{"compound": "(100)-oriented orthorhombic TaNbNi surface", "space_group": "Fddd", "system": "thickness t = 5.0 Å", "method": "SG4", "remark": "doubtful: it includes the strain energy of another functional's geometry", "surface formation energy [J/m2]": 2.8}
{"compound": "(110)-oriented tetragonal Hf5RuRh4 surface", "space_group": "P4/mmm", "system": "thickness t = 4.6 Å", "method": "r2SCAN meta-GGA", "remark": "doubtful", "average DOS within approximately ±0.2 eV of the Fermi level [states/eV per atom]": 0.599}